At the r²SCAN level, TlHF2 (I4/mcm) shows a density ρ of 6.61 g/cc and an E_hull (compound itself excluded from the hull) of -17 meV per atom.

According to r2SCAN+rVV10, Ge2N3H (Cmc2_1) has a density ρ of 4.58 g/cc and a cohesive energy of 4.40 eV atom⁻¹.

According to r²SCAN, SrCu2 (P6/mmm) has a density ρ of 5.40 g/cc, a cohesive energy of 3.23 eV atom⁻¹ and an electronic density of states at the Fermi level N(E_F) of 0.381 per eV per atom.

According to r²SCAN, ZnAu2O4 (Fddd) has a density ρ of 9.08 g/cc, an E_hull (compound itself excluded from the hull) of 74 meV per atom and a cohesive energy of 3.31 eV atom⁻¹.

At the r²SCAN level, VO2(ClO2) (C2) shows a density ρ of 3.00 g/cc, an E_hull (compound itself excluded from the hull) of 182 meV per atom and a cohesive energy of 4.18 eV atom⁻¹.

At the r²SCAN level, ZnBe(CN2)2 (C222) shows a density ρ of 2.88 g/cc, an E_hull (compound itself excluded from the hull) of 22 meV per atom and a cohesive energy of 5.31 eV atom⁻¹.

At the r2SCAN+rVV10 level, rock-salt YP shows a density ρ of 4.38 g/cc, an E_hull (compound itself excluded from the hull) of -271 meV per atom, a cohesive energy of 5.83 eV atom⁻¹ and an electronic density of states at the Fermi level N(E_F) of 0.08 per eV per atom. When it is measured, the density is 4.388 g/cm³ (X-ray) and the cohesive energy is 1051 kJ/mol (heats of formation).

According to r²SCAN, KOCN (R3m) has a density ρ of 1.70 g/cc and a cohesive energy of 5.10 eV atom⁻¹.

According to r²SCAN, Rb2SrGeSe4 (P2_12_12) has a density ρ of 3.81 g/cc, an E_hull (compound itself excluded from the hull) of 105 meV per atom and a cohesive energy of 3.42 eV atom⁻¹.

At the r2SCAN+rVV10 level, CsCaICl2 (Cmcm) shows a density ρ of 3.57 g/cc, an E_hull (compound itself excluded from the hull) of 62 meV per atom and a cohesive energy of 3.77 eV atom⁻¹.

At the r²SCAN level, A15 Nb3Au shows a density ρ of 11.12 g/cc, a cohesive energy of 5.81 eV atom⁻¹ and an electronic density of states at the Fermi level N(E_F) of 1.39 per eV per atom.

At the r²SCAN level, hexagonal Pd2As shows a density ρ of 10.19 g/cc, an E_hull (compound itself excluded from the hull) of 14 meV per atom, a cohesive energy of 4.05 eV atom⁻¹ and an electronic density of states at the Fermi level N(E_F) of 0.54 per eV per atom. Experiment gives Pd2As (P-62m) a density of 10.33 g/cm³ (β, Fe2P type (C22), directly measured density).

At the r2SCAN+rVV10 level, Y2PPo (R-3m) shows a density ρ of 6.51 g/cc, an E_hull (compound itself excluded from the hull) of -30 meV per atom, a cohesive energy of 5.31 eV atom⁻¹ and an electronic density of states at the Fermi level N(E_F) of 0.40 per eV per atom.

At the r²SCAN level, Sn2SbTe (R-3m) shows a density ρ of 6.69 g/cc, an E_hull (compound itself excluded from the hull) of 55 meV per atom, a cohesive energy of 2.92 eV atom⁻¹ and an electronic density of states at the Fermi level N(E_F) of 0.59 per eV per atom.

According to r2SCAN+rVV10, Hg2PCl2 (C2/m) has a density ρ of 7.09 g/cc, an E_hull (compound itself excluded from the hull) of -15 meV per atom and a cohesive energy of 2.16 eV atom⁻¹.

According to r2SCAN+rVV10, PbNi(CN)4 (P2/c) has a density ρ of 3.69 g/cc, an E_hull (compound itself excluded from the hull) of 317 meV per atom and a cohesive energy of 5.51 eV atom⁻¹.

According to r²SCAN, KBO2 (R-3c) has a density ρ of 2.40 g/cc, an E_hull (compound itself excluded from the hull) of -49 meV per atom and a cohesive energy of 5.65 eV atom⁻¹. In experiments on it, the density is 2.3 g/cm³ (298 K).

According to r²SCAN, Cs2Nb3Sn5I (P-6m2) has a density ρ of 5.09 g/cc, an E_hull (compound itself excluded from the hull) of 114 meV per atom, a cohesive energy of 3.87 eV atom⁻¹ and an electronic density of states at the Fermi level N(E_F) of 0.44 per eV per atom.

According to r2SCAN+rVV10, LiLaSiS4 (Ama2) has a density ρ of 3.30 g/cc, an E_hull (compound itself excluded from the hull) of -20 meV per atom and a cohesive energy of 4.93 eV atom⁻¹.

According to r2SCAN+rVV10, SbSeI (Pnma) has a density ρ of 5.67 g/cc, an E_hull (compound itself excluded from the hull) of -42 meV per atom and a cohesive energy of 2.68 eV atom⁻¹. Experimentally, SbSeI (Pnma) has a density of 5.88 g/cm³ (298 K, X-ray).

According to r²SCAN, NaBa2H2I3 (Imm2) has a density ρ of 4.19 g/cc and a cohesive energy of 3.07 eV atom⁻¹.

At the r2SCAN+rVV10 level, B2 CsI shows a density ρ of 4.62 g/cc, an E_hull (compound itself excluded from the hull) of -305 meV per atom and a cohesive energy of 2.92 eV atom⁻¹. Measurements on it find a density of 4.51 g/cm³ (CsCl type) and a cohesive energy of 2.68 eV per atom.

At the r²SCAN level, LuRhH6 (F-43m) shows a density ρ of 6.34 g/cc and a cohesive energy of 3.45 eV atom⁻¹.

According to PBE, NaTl3F4 (R-3m) has a density ρ of 7.31 g/cc, an E_hull (compound itself excluded from the hull) of 62 meV per atom and a cohesive energy of 3.38 eV atom⁻¹.

According to r²SCAN, hexagonal YGaO3 (P6_3cm) has a density ρ of 5.58 g/cc, an E_hull (compound itself excluded from the hull) of 38 meV per atom and a cohesive energy of 6.09 eV atom⁻¹.

According to r²SCAN, BeGa4As4Te (R3m) has a density ρ of 5.22 g/cc, an E_hull (compound itself excluded from the hull) of 10 meV per atom and a cohesive energy of 3.34 eV atom⁻¹.

At the r²SCAN level, Rb2W2O7 (P21/c) shows a density ρ of 6.34 g/cc, an E_hull (compound itself excluded from the hull) of -19 meV per atom and a cohesive energy of 5.78 eV atom⁻¹.

At the r²SCAN level, BaInSnH (P3m1) shows a density ρ of 5.75 g/cc, an E_hull (compound itself excluded from the hull) of -27 meV per atom and a cohesive energy of 3.10 eV atom⁻¹.

At the r²SCAN level, Y2BiPa3O12 (Cmmm) shows a density ρ of 8.95 g/cc, an E_hull (compound itself excluded from the hull) of 6 meV per atom and a cohesive energy of 7.16 eV atom⁻¹.

At the r²SCAN level, TiIn3 (I4/mmm) shows a density ρ of 7.75 g/cc, an E_hull (compound itself excluded from the hull) of 90 meV per atom, a cohesive energy of 3.10 eV atom⁻¹ and an electronic density of states at the Fermi level N(E_F) of 0.45 per eV per atom.

At the r²SCAN level, CaPa2N4 (Fd-3m) shows a density ρ of 7.55 g/cc, an E_hull (compound itself excluded from the hull) of 55 meV per atom and a cohesive energy of 6.62 eV atom⁻¹.

At the r2SCAN+rVV10 level, Cs2SbAs2 (C2/m) shows a density ρ of 4.36 g/cc, an E_hull (compound itself excluded from the hull) of 90 meV per atom and a cohesive energy of 2.57 eV atom⁻¹.